Formula & Symmetry & Functional & States at the Fermi level per eV per atom of its element (Ag 4d) & States at the Fermi level per eV per atom of its element (Pt 5d) & States at the Fermi level per eV per atom of its element (Cl 3p) \\
\hline
Ag2 Cl8 Na1 Pt1 & P2/m & r2SCAN+rVV10 & 0.40 & 0.035 & 0.16 \\